| Crystal | Space group | Case | Theory | Remark | Result |
|---|---|---|---|---|---|
| monoclinic O$_2$Zr | P2$_1$/c, monoclinic | S substitutional on O, charge +1, spin 1/2, on the O site with 3 Zr at a mean 2.09 Å, about C1 symmetry, nucleus: S with 2 O at 2.34 to 2.60 Å and 4 Zr at 2.45 to 2.94 Å, part of the defect and with the most spin | r²SCAN on HSE06 geometries | this charge is never the stable one | quadrupole coupling eQVzz/h of ³³S -29.9 MHz; net spin on the atom (in its Voronoi cell) 0.530 electrons |
| NiSi | Pnma, orthorhombic | Rh substitutional on Ni | optB86b-vdW on r²SCAN geometries | not checked against measurements | solution energy (against bulk Rh and bulk Ni) -0.55 eV |
| H-covered Si(111) | - | reaction Ga(CH3)3(g) + H* → Ga(CH3)2* + CH4(g) (exchange with a surface group; the two bonds swap partners) at a surface Si atom, in-plane supercell area 1.15 nm² | transition-state theory on HSE06-D3(BJ)//r²SCAN+rVV10 | not checked against measurements | log10 of the rate constant of crossing the barrier in s⁻¹ (from the adsorbed state, 800 °C) 6.2; log10 of the rate constant of crossing the barrier in s⁻¹ (from the adsorbed state, 1000 °C) 7.0 |
| α-quartz O$_2$Si | - | Zr substitutional on Si neighboring an O self-interstitial, total spin moment of 1 μB in the +1 charge state and 0 μB in the 0 charge state | DFT-r2SCAN | it has rearranged away from the named sites; one vibration describes it poorly; from an extrapolated curve; such barriers missed their lab check, and real ones can be far lower | Marcus capture barrier (electron capture at charge +1) 1.65 eV; classical capture barrier from the configuration-coordinate curves (hole capture at charge 0) 0.21 eV; Marcus capture barrier (hole capture at charge 0) 0.23 eV |
| HfB2 | P6/mmm | Mn migration by the vacancy mechanism, on Hf's site, paired with a vacancy of Hf | DFT-r2SCAN | not checked against measurements; activation energies built on it missed their lab check | migration barrier (within the (001) plane) 5.34 eV; upper bound on the migration barrier (in all three dimensions) 8.82 eV; top of the highest hop in which the guest moves (above the lowest guest-vacancy pair) 2.32 eV |
| pre-reaction complex of the gas-phase protolysis WO(OH)₃F + H₂O → WO(OH)₄ + HF | - | spin singlet | ωB97X-D3(BJ) | - | H-F distance (bond that the reaction forms) 2.68 Å; H-F Mayer bond order (bond that the reaction forms) 0.00 |
| Re | P6$_3$/mmc, hexagonal | unsupported (0001) film with a thickness of 0.22 nm, made, 1-atomic-layer slab | DFT-r2SCAN | not checked against measurements; the relaxation wasn't fully converged; magnetic here, unlike the bulk, perhaps spuriously | excess energy over the bulk crystal (0 K) 2.983 eV/atom; excess energy per nominal surface area (0 K) 3.63 J/m² |
| one H2 molecule on free-standing monolayer 1H-MoS2 with two neighbouring S vacancies in the upper face | - | - | HSE06-D3(BJ) on r²SCAN+rVV10 geometries | r2SCAN+rVV10 missed its lab check on the few such cases measured; the molecule can also react with the sheet | adsorption energy (in its physisorption well on the upper side, negative if bound) -0.101 eV |
| reaction SiF$_3$-SiH$_2$F + HF (Si-Si cleavage, aqueous, Si cluster model) | - | 3 added explicit waters, c(etchant) = 1 mol/L, associative path instead of the lowest path located | ωB97M-V/C-PCM//B3LYP-D4 | this method missed its lab check | Gibbs energy barrier at 25 °C (largest rise from the reactants or any minimum reached first) 118.8 kJ/mol |
| ordered Hf$_{0.5}$Zr$_{0.5}$O$_2$ | Pc, monoclinic | Sr substitutional on Hf neighboring an Y substitutional on Hf, polar orthorhombic phase, Hf and Zr in alternate (001) planes, charge 0, spin 1/2, about C1 symmetry, nucleus: O with 2 Zr at 2.11 to 2.13 Å, 1 O at 2.30 Å and 1 Sr at 2.45 Å, with the most spin | r²SCAN on HSE06 geometries | a lower, rearranged state exists | quadrupole coupling eQVzz/h of ¹⁷O -10.4 MHz; net spin on the atom (in its Voronoi cell) 0.620 electrons |
| GaN(10$\bar{1}$0) with 1 ML NH$_2$ atop surface Ga and 1 ML H atop surface N (one per site) | - | band of the N-H stretch of hydrogen-bonded NH2 bonded to Ga (one mode per cell) at the reacting site after the step N-H* + HfCl4 → N-HfCl3* + HCl, 1.0 nm² per periodic cell | r²SCAN+rVV10 | the product may have lower forms | mean length of the stretching bonds 1.028 Å; Cartesian force constant between the bond's two atoms (along the bond) 36.1 eV/Å²; hydrogen-bond length from H to N 2.11 Å |
| pristine cobalt (0001) substrate | - | surface Co atom (bonded to H and 9 Co, and to Si of the adsorbate; 0.1 Å above the adsorbate-free surface's top heavy atom; one of 4 alike) beside intact adsorbed Si2H6, coverage = 1.19/nm2 | r²SCAN ΔSCF on r²SCAN+rVV10 geometries | its lab check passed, but had no case like this; partly dissociated, with a bond stretched by over 18%; at best metastable, as a reacted form is lower; about the mean of a spin-split line | core-level Co 2p3/2 binding-energy shift (relative to the substrate's own line) 0.04 eV; initial-state part of the Co 2p3/2 shift (relative to the substrate's own line) -0.16 eV; final-state (screening) part of the Co 2p3/2 shift (relative to the substrate's own line) 0.20 eV |
| O vacancy decorated with NH near the interface of amorphous Al$_2$O$_3$ on amorphous InGaZnO$_4$ | - | at a depth of 6.4 Å in amorphous InGaZnO$_4$ from interface 1 | HISS | one site in one model; the defect moves or rebonds away from this site; a lower structure may be missing; the passivant doesn't stay bonded at the defect; includes a wider rearrangement of the stack; an unsure charge correction; its depth differs with its charge; not checked against measurements | binding energy (positive if bound) relative to a free NH radical (charge +2 before and after) 1.66 eV; binding energy (positive if bound) relative to a free NH radical (Fermi level at the VBM of amorphous InGaZnO4) 10.30 eV; binding energy (positive if bound) relative to a free NH radical (Fermi level at mid-gap of amorphous InGaZnO4) 3.69 eV |
| ZnF$_2$(101) | - | reaction Zn* + 2 F* + HCl(g) → Zn vacancy + ZnFCl(g) + HF(g) at a top Zn atom (originally bonded to 5 F), 1.32 nm² slab cell | RPBE//r²SCAN+rVV10 | r2SCAN+rVV10 missed its lab check on which materials etch | overall reaction energy per atom removed 1.43 eV |
| V_O near the SiO$_2$/Si$_{0.75}$Ge$_{0.25}$(110) interface, Si$_{0.75}$Ge$_{0.25}$ strained to Si | - | 2.4 Å from interface 1 in a-SiO$_2$, coordinated by 2 Si | HISS | one site in one model; a metastable level in HSE06; not converged with the cell's size; the same calculation in HSE06 missed its lab check | transition level above valence band of Si0.75Ge0.25 (+2/+1) 0.30 eV |
| aqueous-phase [Cd(C$_2$H$_7$O$_7$P$_2$)(H$_2$O)$_4$]+ | - | octahedral, singlet, ligand bound by 1 alcohol OH and 1 phosphoryl O, protonated at coordinated alcohol O and phosphoryl O ×3; ligand, in any protonation state: 1-hydroxyethane-1,1-diphosphonate | ωB97M-V/SMD//B3LYP-D4 with 12 explicit outer waters | - | total intrinsic atomic orbital charge on the outer waters 0.47 e |
| Hf$_{0.5}$Zr$_{0.5}$O$_2$:(La,H) in the polar Pca2₁ phase, 6.25% cation-site La and 3.12% anion-site H | - | relaxed lattice parameters and positions (zero stress), one Hf$_{15}$Zr$_{15}$La$_2$O$_{62}$H$_2$ SQS, no configurational averaging | DFT (LDA) | not checked against measurements | lattice constant a 5.219 Å; lattice constant b 5.027 Å; lattice constant c 5.050 Å |
| zinc-blende Si$_{0.5}$Ge$_{0.5}$ | F$\bar{4}$3m, cubic | Cr in an interstitial position, an ordered alloy, charge +1, spin 5/2, about Td symmetry, nucleus: Si with 4 Ge at 2.40 Å, 4.62 Å from the atom with the most spin, mean of 12 alike | DD-PBE0 on HSE06 geometries | - | net spin on the atom (in its Voronoi cell) 0.009 electrons |
| reaction HCOOH* → HCO* + OH* on Ir(111) precovered with 1.9 hfac per nm² | - | 1.61 nm² cell, hfac: hexafluoroacetylacetonate | optB88-vdW//rev-vdW-DF2 | not checked against measurements; the layer rearranges into a higher form than its reference, and a lower one may exist | reaction energy (each species adsorbed separately) 0.18 eV |
| CH3O adsorbed on Mo(110) precovered with 3.6 PF3 per nm² | - | 1.12 nm² cell | r²SCAN+rVV10//rev-vdW-DF2 | the same calculation in rev-vdW-DF2 missed its lab check on clean surfaces | formation energy (against CH4(g), H2O(g) and H2(g)) -0.68 eV; change in adsorption energy from the clean surface (positive if weaker) -0.12 eV |
| gas-phase silylation Co(Me-amd)2 + SiH4 → Co(Me-amd)(SiH3) + HMe-amd | - | HMe-amd: N,N'-dimethylacetamidine, Me-amd: N,N'-dimethylacetamidinate | transition-state theory with Eckart tunneling on ωB97M-V//ωB97X-D3(BJ) | not checked against measurements | log10 of the rate constant in cm³ molecule⁻¹ s⁻¹ (100 °C, high-pressure limit) -25.7; log10 of the rate constant in cm³ molecule⁻¹ s⁻¹ (200 °C, high-pressure limit) -22.8; log10 of the rate constant in cm³ molecule⁻¹ s⁻¹ (300 °C, high-pressure limit) -21.0; log10 of the rate constant in cm³ molecule⁻¹ s⁻¹ (400 °C, high-pressure limit) -19.6 |
| amorphous Ga-Zn oxide (Ga:Zn = 1:2) | - | O atom (bonded to 1 Ga and 3 Zn; 3.43 Å from the defect) at interstitial H (charge -1; as H on metal; nearest metals Zn at 1.6 Å, Ga at 2.9 Å, Zn at 3.0 Å, Zn at 3.2 Å and Ga at 3.4 Å) | DFT-r2SCAN | such values missed their lab check; a learned potential made the glass; usually not the lowest form at this charge | quadrupole coupling C_Q of ¹⁷O 2.96 MHz; field-gradient asymmetry η 0.40 |
| AlRh | Pm$\bar{3}$m, cubic | Au diffusing by the vacancy mechanism, on the Al sublattice, in a pair with one Al vacancy | DFT-r2SCAN | not checked against measurements; activation energies built on it missed their lab check | migration barrier (in all three dimensions) 2.65 eV; top of the highest hop in which the guest moves (above the lowest guest-vacancy pair) 2.65 eV |
| amorphous HfO2 with 6.7 OH per nm² | - | Si atom (bonded to 3 H and N) of intact adsorbed SiH3(NEt2), coverage 0.84 per nm² | r²SCAN on r²SCAN+rVV10 geometries | one small patch, and a learned potential made the glass | Bader charge of Si (ground state) 2.72 e; Bader charge of Si (with the core hole, counting its charge) 2.03 e; adsorbate's gain of Bader electrons with the core hole (which overstates the charge transfer) 0.15 |